DFT results

crystal & symmetry & functional & remark & computed E$_{gap}$ [eV] & experiment \\
\hline
Sb4Te3S3 & Cm & HSE & - & 0.3 & - \\
P$_{4}$S$_{6}$ & P2$_{1}$/m & HSE & - & 2.9 & - \\
Ga$_{4}$SbAs$_{3}$ & P-43m & HSE & - & 0.8 & GaAs0.75Sb0.25 (alloy, F-43m): band gap 1.08 eV (film, 300 K, photoemission) \\
PoO2 & Fm-3m & HSE & - & 2.6 & - \\
CuHf$_{4}$N$_{3}$ & R-3m & HSE & - & 0.0 & - \\
Pb$_{3}$SnTe$_{4}$ & P4/mmm & HSEsol & without spin-orbit coupling & 0.5 & - \\
MgCdGe$_{2}$As$_{4}$ & I-4 & DD-r²SCANH with spin-orbit coupling & - & 1.1 & - \\
InGeSe & R-3m & HSE & - & 0.8 & - \\